DFT results

1. xenotime YPO4 (I41/amd): PBE+D3 highest phonon at Γ with LO-TO splitting 1150 cm⁻¹
2. pyrochlore Y2Ti2O7 (Fd-3m): r2SCAN, harmonic highest phonon at Γ with LO-TO splitting 785 cm⁻¹
3. BiMnO₃ (C2/c, No. 15): r2SCAN meta-GGA (remark: the same as without the splitting, since it is a metal in r²SCAN) highest phonon at Γ with LO-TO splitting 549 cm⁻¹
4. FePS₃ (C2/m, No. 12): RPBE highest phonon at Γ with LO-TO splitting 560 cm⁻¹
5. wulfenite (PbMoO₄): HSE06+D3 (remark: D3 may have made this false) highest phonon at Γ with LO-TO splitting 930 cm⁻¹
6. cubic BaZrO₃: r2SCAN+D4 highest phonon at Γ with LO-TO splitting 697 cm⁻¹
7. EuPd₂Si₂ (I4/mmm, No. 139): B3LYP (remark: the same as without the splitting, since it is a metal in B3LYP) highest phonon at Γ with LO-TO splitting 323 cm⁻¹
8. Ruddlesden-Popper Sr2TiO4 (I4/mmm): r2SCANh highest phonon at Γ with LO-TO splitting 737 cm⁻¹
9. cubic Mg₂Si: r2SCAN meta-GGA highest phonon at Γ with LO-TO splitting 354 cm⁻¹, LO phonon at Γ 354 cm⁻¹; vs experimental value: zone-centre LO phonon = 350 cm⁻¹ (300 K, free-carrier Drude term subtracted, dispersive Fourier reflection spectroscopy)
10. Mg₃Al₂Si₃O₁₂ (Ia3̄d, No. 230): PBEsol, harmonic, on the crystal relaxed again in that highest phonon at Γ with LO-TO splitting 1038 cm⁻¹
11. rhombohedral CrBr₃: PBEsol, harmonic, on the crystal relaxed again in that highest phonon at Γ with LO-TO splitting 307 cm⁻¹
12. zinc-blende GaN (F-43m): revPBE+D3 highest phonon at Γ with LO-TO splitting 715 cm⁻¹, LO phonon at Γ 715 cm⁻¹; vs experimental value: zone-centre LO phonon = 743 cm⁻¹ (3C, zero-pressure value of linear fit, Raman under pressure)